1. NiPtSi2 in Pmc21, Pd_Ni, 1 in 8: r2SCAN (remark: doubtful: it includes the strain energy of another functional's geometry) substitution energy 0.1 eV
2. MoSeTe, 2D sheet: LDA calculated gap between filled and empty levels 0.122 eV
3. Ga3AsSb2 in I-4m2, neutral Sb-on-Ga antisite (next to 4 Sb), 30-atom cell, from the pure elements: r2SCAN formation energy 2.3 eV
4. lithium vanadium oxyfluoride(110) slab in C2/m, 7.9 Å film: HSE06 calculated band gap 1.8 eV
5. Se4SnTi in P2/m, 2D sheet, 1 layer: LDA density of states within about 0.2 eV of the Fermi level 0.221 states/eV per atom
6. MgCd4Te5 in I-4m2: PBEsol bulk modulus 40 GPa
7. Ta4RuNi in I422: MACE-MPA-0 (machine-learned potential) volume 16 Å³/atom
8. BiCl12Y3 in Im-3m: LDA (remark: doubtful: the cell and its end members may not have kept one structure) energy of mixing from BiCl3 and YCl3 in the Pm-3m structure 13.88 meV/atom